Simulation summary

crystal & symmetry & functional & remark & result \\
\hline
K3ReF8 & P63mc & r2SCAN meta-GGA & - & Néel temperature 1.1 K; T$_{MFA}$ 1.6 K; θ$_{CW}$ -2.1 K; magnon bandwidth 0.47 meV; maximum magnon velocity 0.24 km/s; velocity of the slowest spin waves 0.18 km/s \\
FeMn$_{2}$ & Cmcm & r2SCAN meta-GGA & - & spectral width of the hyperbolic regime 0.00 eV; avg. Im ε$_{inter}$ for λ from 800 to 2500 nm 41 \\
PtV$_{8}$ & I4/mmm & r2SCAN meta-GGA & metallic, and in good metals electrons carry most of the heat & bulk/shear modulus ratio 3.26; longitudinal wave speed c$_{L}$ 6.00 km/s; v$_{t}$ 2.80 km/s; Debye-averaged speed of sound 3.15 km/s; Θ$_{D}$ 396 K; minimal lattice thermal conductivity (k$_{min}$) 1.1 W/m·K \\
SnCdTl$_{2}$Br$_{6}$ & R3 & r2SCAN+rVV10 & - & zz component of the Cd electric-field-gradient tensor in its principal axis system 1.03 ×10²¹ V/m²; Cd-site field-gradient asymmetry parameter 0.00; zz component of the Sn electric-field-gradient tensor in its principal axis system 1.40 ×10²¹ V/m²; Sn-site field-gradient asymmetry parameter 0.00 \\
Ba6IrPtAu2 & R3 & r2SCAN meta-GGA & - & occupation n_5p per Ba atom 6.0; occupied Ba 5p band centre relative to E$_{F}$ -13.98 eV; occupation n_5d per Ir atom 8.9; occupied Ir 5d band centre relative to E$_{F}$ -1.64 eV; occupation n_5d per Pt atom 9.6; occupied Pt 5d band centre relative to E$_{F}$ -2.66 eV \\
CsCuS$_{2}$O$_{8}$ & C2/m & r2SCAN meta-GGA & - & valence-band separation E$_{v1}$ − E$_{v2}$ within the VBM spin channel 0.06 eV \\
FeMg$_{13}$ & C2/m & r2SCAN meta-GGA & - & Mg–Fe nearest-neighbor distance 2.82 angstrom; shortest Mg–Mg bond length 2.92 angstrom \\
CrTl$_{4}$I$_{6}$ & Cccm & r2SCAN+U+rVV10 & - & hull distance 0.0 meV per atom; volumetric mass density 6.81 g cm⁻³; formation energy per atom including spin-orbit coupling -0.623 eV/atom \\
In$_{4}$Ag$_{2}$Zr$_{3}$ & C2/m & r2SCAN meta-GGA & - & optical absorption per unit volume of a small spherical particle in water between 400 and 700 nm 13 μm²/μm³; optical absorption per unit volume of a small spherical particle in water between 700 and 1350 nm 5.4 μm²/μm³ \\
BiAlAu & P4/nmm & r2SCAN meta-GGA & - & optical absorption per unit volume of a small spherical particle in water between 400 and 700 nm 9.9 μm²/μm³; optical absorption per unit volume of a small spherical particle in water between 700 and 1350 nm 3.1 μm²/μm³ \\
C$_{9}$H$_{14}$BrNO & Cc & r2SCAN+rVV10 & - & conduction-band effective mass 3.80 mₑ \\
YPd2Cu2Ag & Imm2 & r2SCAN meta-GGA & - & occupation n_4d per Ag atom 9.8; occupied Ag 4d band centre relative to E$_{F}$ -4.93 eV \\